compound	symmetry	system	functional	remark	result
CsHgFCl2	P21/m	(010) surface, 4.5 Å film	LDA	doubtful: the cells may differ in a second way, such as a distortion that only some of them made, so their differences needn't come from the stated change	calculated lowest direct band-gap energy E_dir 3.445 eV
Ge2STe	#26	-	HSE	-	calculated lowest direct band-gap energy E_dir 1.127 eV; directionally averaged hole effective mass (harmonic mean) 0.890 m_e
SnGeS2Se2	#8	-	HSE06+D3	-	calculated lowest direct band-gap energy E_dir 1.275 eV
SrIn2I4 (strontium indium iodide)	#12	(110) face, slab thickness = 13.3 Å	HSE	-	calculated lowest direct band-gap energy E_dir 3.396 eV
TlAsTe2(11-20) surface	#160	slab thickness = 4.2 Å	HSE03	-	calculated lowest direct band-gap energy E_dir 1.534 eV
MgCdHg3S5	R3m	(11-20) surface, 6.2 Å film	GGA-PBEsol	-	calculated lowest direct band-gap energy E_dir 1.354 eV
Rb2AgNbS4 (rubidium silver niobium sulfide)	-	(010) thin film, thickness ~14 Å, O replacing the outermost S atoms	HSE	-	calculated lowest direct band-gap energy E_dir 3.098 eV
Mg3S2Se	Immm	(010) surface, 7.9 Å film	HSE	-	calculated lowest direct band-gap energy E_dir 3.320 eV
RbH2OF	Pnma	-	HSE	-	calculated lowest direct band-gap energy E_dir 7.353 eV
LaBrI2(001) surface	#11	slab thickness = 15.0 Å	GW (G0W0 from r2SCAN)	-	calculated lowest direct band-gap energy E_dir 5.476 eV
zircon-type CeSiO4(110) surface	-	slab thickness = 9.9 Å	HSE	-	calculated lowest direct band-gap energy E_dir 3.403 eV
SnSi3 (tin silicide)	#44	(010) face, 19.8 Å layer with hydrogen surface passivation	N12-SX	-	calculated lowest direct band-gap energy E_dir 1.034 eV